Computed values

Q: What does r²SCAN give for K4Nb2O7 (C2/m)?
A: The ΔE(VB1–VB2) is 0.10 eV.

Task: estimate the r2SCAN+rVV10 result for Sr$_{5}$Sn$_{2}$As$_{6}$ (Pbam).
Answer: ΔE(VB1–VB2) 0.00 eV

Q: What does r²SCAN give for KCu$_{2}$TaS$_{4}$ (Ama2)?
A: The ΔE(VB1–VB2) is 0.00 eV.

Task: estimate the r2SCAN+rVV10 result for C$_{9}$H$_{18}$ClNO$_{2}$ (P2$_{1}$).
Answer: ΔE(VB1–VB2) 0.00 eV

Task: estimate the r²SCAN result for AsO2 (C2/c).
Answer: ΔE(VB1–VB2) 0.01 eV

Q: What does r²SCAN give for C<sub>8</sub>N<sub>8</sub>Ni<sub>2</sub>W (I4/mcm, no. 140)?
A: The ΔE(VB1–VB2) is 0.19 eV.

Q: What does r²SCAN give for Sr$_{3}$Mg$_{2}$Cu$_{2}$As$_{4}$ (P-3m1)?
A: The ΔE(VB1–VB2) is 0.00 eV.

Q: What does r²SCAN give for K$_{2}$B$_{4}$O$_{5}$(OH)$_{4}$·H$_{2}$O (P-1)?
A: The ΔE(VB1–VB2) is 0.00 eV.

Q: What does r²SCAN give for SrAl$_{2}$As$_{2}$O$_{7}$ (R32)?
A: The ΔE(VB1–VB2) is 0.00 eV.

Task: estimate the r²SCAN result for Y2BeAlBO7 (P21).
Answer: ΔE(VB1–VB2) 0.00 eV

Task: estimate the r2SCAN+rVV10 result for C9H8Br2O3 (P21).
Answer: ΔE(VB1–VB2) 0.09 eV

Q: What does r²SCAN give for tetrabasic lead sulfate (Pb$_{5}$O$_{4}$(SO$_{4}$))?
A: The ΔE(VB1–VB2) is 0.00 eV.

Q: What does r²SCAN give for Tm2MoO6 (C2/c)?
A: The ΔE(VB1–VB2) is 0.32 eV.

Task: estimate the r2SCAN+rVV10 result for C$_{16}$H$_{12}$CdCl$_{2}$N$_{4}$O$_{2}$ (C2/c).
Answer: ΔE(VB1–VB2) 0.00 eV

Task: estimate the r2SCAN+rVV10 result for AgZn$_{2}$GaTe$_{4}$ (I-42m).
Answer: ΔE(VB1–VB2) 0.00 eV

Q: What does r²SCAN give for Ba$_{4}$AgSb$_{3}$O$_{12}$ (Im-3m)?
A: The ΔE(VB1–VB2) is 0.00 eV.

Task: estimate the r²SCAN result for LaZr2F11 (Ibam).
Answer: ΔE(VB1–VB2) 0.00 eV

Task: estimate the r²SCAN result for Na$_{2}$LaYF$_{8}$ (I-4m2).
Answer: ΔE(VB1–VB2) 0.10 eV

Q: What does r2SCAN+rVV10 give for BaAg$_{2}$GeSe$_{2}$S$_{2}$ (C2)?
A: The ΔE(VB1–VB2) is 1.61 eV.

Task: estimate the r2SCAN+rVV10 result for In$_{4}$SnS$_{4}$ (Pa-3).
Answer: ΔE(VB1–VB2) 0.00 eV

Task: estimate the r2SCAN+rVV10 result for C11H7ClO3 (P-1).
Answer: ΔE(VB1–VB2) 0.01 eV

Task: estimate the r2SCAN+rVV10 result for C$_{11}$H$_{8}$N$_{2}$ (Fdd2).
Answer: ΔE(VB1–VB2) 0.00 eV

Q: What does r²SCAN give for neodymium orthoborate (Pnma)?
A: The ΔE(VB1–VB2) is 0.00 eV.

Task: estimate the r²SCAN result for MgTiRhAl (F-43m).
Answer: ΔE(VB1–VB2) 0.00 eV